Simulation summary

HSE06-D3(BJ)//r2SCAN+rVV10 predicts that the etch step (*Si)2(*SiBr)SiBr → the surface without it + SiBr2(g) (SiBr2 leaving, with its neighbour's Br) on Si(100) 2×1 with both atoms of every dimer bearing one Br (in-plane supercell area: 1.18 nm2) (remark: not checked against measurements) has a reaction energy to separated products at the most favourable site found of 5.90 eV.